Computed values

When ordered In0.75Ga0.25Se (space group P3m1) is calculated with DFT (LDA) (remark: doubtful: the gap is so narrow that the bands may be crossed or inverted), the calculated energy gap is 0.07 eV.

We ran vdW-DF on TiMoSe2Te2 (space group P-6m2) (+1.6% biaxial strain in (0001), no Poisson relaxation) and found that its DOS within ~0.2 eV of E_F is 0.387 states/eV per atom.

We ran PET-MAD-S 1.6 (machine-learned potential) on ordered Ge1.5Sn1.5N4 (space group Pm) and found that its bulk elastic modulus is 111 GPa.

When HfSi (space group F-43m) is calculated with DFT-PBE, the relative total energy (Pnma phase taken as zero) is 1328 meV atom⁻¹.

When ordered PtGe0.5Si0.5 (space group Pmn21) (-1% biaxial strain parallel to (010)) is calculated with SevenNet-l3i5 (machine-learned potential), the E(ε) − E(0) is 1.022 meV atom⁻¹ and the average in-plane stress (σ_xx + σ_yy)/2 (tensile > 0) is -1.018 GPa.

When BaCaTi2O6 (space group Pm) is calculated with rigid-ion Morse (force field) (remark: doubtful), the average volume per atom is 12.1 Å³ per atom.

When a sheet of WHfS3Se is calculated with DFT-PBE, the average nearest-neighbor distance is 2.479 angstrom, the out-of-plane distance between the outermost atoms is 3.314 angstrom, the lattice parameter a is 3.359 angstrom, the b is 5.940 angstrom and the average of the 6 shortest interatomic distances from the Hf site is 2.567 angstrom.

When PbCdSeTe (space group R3m) (-1.5% biaxial strain parallel to (0001)) is calculated with PET-MAD-S 1.6 (machine-learned potential), the E(ε) − E(0) is 3.197 meV atom⁻¹ and the average in-plane stress (σ_xx + σ_yy)/2 (tensile > 0) is -1.178 GPa.

When a free-standing 2D crystal of InGa5Te6 (isotropic in-plane strain of +2.4%) is calculated with PBE0@PBE, the calculated E_g^dir is 2.681 eV.

We ran DFT-PBE on cubic perovskite CaNbO3 and found that its DOS within ~0.2 eV of E_F is 0.248 states/eV per atom, its arithmetic mean of the Voigt and Reuss shear moduli is 63.67 GPa, its Hill Young's modulus E_H is 170.7 GPa, its C11 is 354.5 GPa, its C12 is 90.53 GPa and its C44 is 37.22 GPa.

When Ag2CrGeO5 (space group P4/nmm) is calculated with PBE+U, the heat of formation is -1.38 eV/atom.

When ordered W0.5Mo0.5O3 (space group P21) is calculated with HSE06@PBE, the calculated energy gap is 3.05 eV.